First-principles data

We ran DFT (r2SCAN) on a P antisite on the In site paired with substitutional Sn on the In site (P_In–Sn_In) in InP (in the q = +1 charge state) and found that its mean Bader charge on 2 P atoms at 4.0 Å from the defect centre is -0.82 e, its mean Bader charge on 2 In atoms at 4.7 Å from the defect centre is 0.83 e, its QTAIM charge of a single In atom 5.2 Å away from the defect centre is 0.84 e, its QTAIM charge of a single P atom 5.3 Å away from the defect centre is -0.81 e, its QTAIM charge of a single P atom 5.5 Å away from the defect centre is -0.82 e and its mean Bader charge on 2 P atoms at 5.8 Å from the defect centre is -0.81 e.